According to DFT (r2SCAN), Y5CuAg4 in P4/mmm has a plasma frequency of 4.68 eV, a rms Fermi velocity of 5.94 ×10⁵ m/s, a resistivity times mean free path of 13.8 ×10⁻¹⁶ Ω m², a lowest plasma frequency of 4.31 eV, a highest plasma frequency of 4.86 eV and a resistivity times mean free path along best axis of 12.3 ×10⁻¹⁶ Ω m².
At the r2SCAN+U level, Mn3FeCr8O16 in Cm shows an electron density of states mass of 1.4 m_e, an effective density of conduction states at 300 K of 4.1e+19 per cm³, a distance to the next conduction band of its spin of 0.02 eV, a distance to the conduction bottom of the other spin of 0.15 eV, a hole mass of 20 m_e and a hole density of states mass of 11 m_e.
According to DFT (r2SCAN), Ba6Pt2Zn in P-31m has a plasma frequency of 1.88 eV, a rms Fermi velocity of 3.77 ×10⁵ m/s, a resistivity times mean free path of 53.7 ×10⁻¹⁶ Ω m², a lowest plasma frequency of 1.66 eV, a highest plasma frequency of 2.27 eV and a resistivity times mean free path along best axis of 38.4 ×10⁻¹⁶ Ω m².
According to hybrid DFT (HSE06), ZnFeRhO4 in Imma has a calculated band gap of 2.31 eV.
At the DFT (r2SCAN) level, V12Ge3Sb in Pmmm shows a formation energy of -0.35 eV per atom.
At the DFT (r2SCAN) level, Rb2KSbF6 in R3 shows a distance to the next valence band of 2.29 eV.
At the DFT (r2SCAN) level, LiAg2PSe4 in I-4 shows a hole mass (in the ab plane) of 0.96 m_e and a hole mass (along c) of 1.5 m_e.
According to r2SCAN+rVV10, Ba3Ca2Bi3 in P63/mcm has a shear modulus of 18.2 GPa, a Young's modulus of 45.3 GPa, a Poisson ratio of 0.24, a density of 5.97 g/cm³, a hydrostatic bulk modulus of 29.0 GPa and a universal anisotropy index of 0.35.